Task: estimate the r2SCAN meta-GGA result for K₃O₄V [I4̄2m] (under biaxial strain of +2% in the (001) plane, other dimensions fixed) (remark: without LO-TO splitting).
Answer: highest Γ-point phonon frequency 819 cm⁻¹

Q: What does r2SCAN meta-GGA give for B₂Fe [Pnma] (external pressure of 10 GPa) (remark: without LO-TO splitting)?
A: The highest Γ-point phonon frequency is 977 cm⁻¹.

Q: What does r2SCAN meta-GGA give for IrAsO4 [I41md] (remark: without LO-TO splitting)?
A: The highest Γ-point phonon frequency is 837 cm⁻¹.

Q: What does HSE06 hybrid DFT give for Ir₂RhV [P4/mmm] (biaxial ε∥ = +1%, (110) plane) (remark: without LO-TO splitting)?
A: The highest Γ-point phonon frequency is 230 cm⁻¹.

Q: What does DFT (PBEsol) give for CaSb2SnO6 [R3] (+1.5% shear strain between [1-100] and [0001]) (remark: without LO-TO splitting)?
A: The highest Γ-point phonon frequency is 660 cm⁻¹.

Task: estimate the DFT (PBEsol) result for Mg3AuAg2 [P4/mmm] (remark: without LO-TO splitting).
Answer: highest Γ-point phonon frequency 269 cm⁻¹

Task: estimate the r2SCAN meta-GGA result for Al₃AsGa₂P₄ [Imm2] (biaxial ε∥ = -1.2%, (010) plane) (remark: without LO-TO splitting).
Answer: highest Γ-point phonon frequency 474 cm⁻¹

Q: What does PET-OMAD-S (machine-learned potential) give for AsAuPb [P3m1] (keeping the AuSnAs lattice) (remark: without LO-TO splitting)?
A: The highest Γ-point phonon frequency is 172 cm⁻¹.

Task: estimate the MACE-MPA-0+D3(BJ) (machine-learned potential) result for wolframite-type GaTaO4 [P2/c] (-1.2% biaxial strain in the (001) plane) (remark: without LO-TO splitting).
Answer: highest Γ-point phonon frequency 829 cm⁻¹

Q: What does r2SCAN meta-GGA give for AlAs₂BiIn₂ [Cm] (remark: without LO-TO splitting)?
A: The highest Γ-point phonon frequency is 340 cm⁻¹.

Q: What does r2SCAN meta-GGA give for BGa₃N₂P₂ [P3m1] (keeping the Al₃BN₂P₂ lattice) (remark: without LO-TO splitting)?
A: The highest Γ-point phonon frequency is 891 cm⁻¹.

Q: What does HSE06 hybrid DFT give for OTe₃Zn₄ [P4̄3m] (biaxial ε∥ = +1.5%, (001) plane) (remark: without LO-TO splitting)?
A: The highest Γ-point phonon frequency is 327 cm⁻¹.

Task: estimate the DFT (PBEsol) result for LiIn2SbTe2 [I-4m2] (+0.75% biaxial strain in the (110) plane) (remark: without LO-TO splitting).
Answer: highest Γ-point phonon frequency 327 cm⁻¹

Task: estimate the PET-OMat-S (machine-learned potential) result for AsHNaRb [P3m1] (remark: without LO-TO splitting).
Answer: highest Γ-point phonon frequency 1932 cm⁻¹

Q: What does SevenNet-l3i5 (machine-learned potential) give for Ag₃Al₆In [P3̄m1] (remark: doubtful: it relaxed to a cell whose proportions differ from the given one's by over 8%; without LO-TO splitting)?
A: The highest Γ-point phonon frequency is 289 cm⁻¹.

Q: What does DFT (PBEsol) give for Ga3Al2PAs4 [R3m] (-0.8% uniaxial strain along [11-20]) (remark: without LO-TO splitting)?
A: The highest Γ-point phonon frequency is 378 cm⁻¹.

Q: What does MACE-MPA-0 (machine-learned potential) give for BiCaSn₂ [P4/mmm] (remark: without LO-TO splitting)?
A: The highest Γ-point phonon frequency is 147 cm⁻¹.

Task: estimate the DFT (PBEsol) result for Ti4W [I4/m] (remark: without LO-TO splitting).
Answer: highest Γ-point phonon frequency 261 cm⁻¹

Q: What does BLYP give for Sr2LaFeO6 [Fm-3m] (remark: not the ground state; without LO-TO splitting)?
A: The highest Γ-point phonon frequency is 714 cm⁻¹.

Task: estimate the BEEF-vdW result for HgMgSeTe [R3m] (remark: without LO-TO splitting).
Answer: highest Γ-point phonon frequency 232 cm⁻¹

Q: What does r2SCAN+rVV10 give for Mo₄Se₅Te₃ [P3m1] (remark: without LO-TO splitting)?
A: The highest Γ-point phonon frequency is 346 cm⁻¹.

Task: estimate the r2SCAN+D3(BJ) result for HfZrSe2Te2 [P-3m1] (-0.5% biaxial strain in the (0001) plane) (remark: without LO-TO splitting).
Answer: highest Γ-point phonon frequency 234 cm⁻¹

Task: estimate the HSE06 hybrid DFT result for Ba₄BiOP [I4mm] (+0.75% shear, axes [100] and [001]) (remark: without LO-TO splitting).
Answer: highest Γ-point phonon frequency 285 cm⁻¹

Task: estimate the r2SCAN+D3(BJ) result for BiS₄Sb₃Te₂ [Cm] (+2% uniaxial deformation along [010], cell otherwise fixed) (remark: without LO-TO splitting).
Answer: highest Γ-point phonon frequency 264 cm⁻¹

Task: estimate the HSE06+D3 result for NbO₅V [P4/nmm] (remark: without LO-TO splitting).
Answer: highest Γ-point phonon frequency 1073 cm⁻¹

Task: estimate the HSE06 hybrid DFT result for Ag₂RuSc₃ [P4/mmm] (ε_[001] = +1%, uniaxial) (remark: without LO-TO splitting).
Answer: highest Γ-point phonon frequency 302 cm⁻¹

Q: What does HSE06 hybrid DFT give for Ba₂O₆SeZn [Fm3̄m] (remark: without LO-TO splitting)?
A: The highest Γ-point phonon frequency is 691 cm⁻¹.

Q: What does r2SCAN meta-GGA give for CuHg₂ScTe₄ [Cm] (remark: without LO-TO splitting)?
A: The highest Γ-point phonon frequency is 245 cm⁻¹.

Task: estimate the r2SCAN meta-GGA result for CeRbS₂ [R3̄m] (ε_[11̄00] = +2.4%, uniaxial) (remark: without LO-TO splitting).
Answer: highest Γ-point phonon frequency 242 cm⁻¹

Task: estimate the r2SCAN meta-GGA result for D0a Cu₃Ti (ε_[010] = -3%, uniaxial) (remark: without LO-TO splitting).
Answer: highest Γ-point phonon frequency 278 cm⁻¹

Task: estimate the PET-OMat-S (machine-learned potential) result for CCu₂Sc₂ [R3̄m] (remark: without LO-TO splitting).
Answer: highest Γ-point phonon frequency 479 cm⁻¹

Q: What does r2SCAN meta-GGA give for AsAuS [Pnma] (remark: without LO-TO splitting)?
A: The highest Γ-point phonon frequency is 366 cm⁻¹.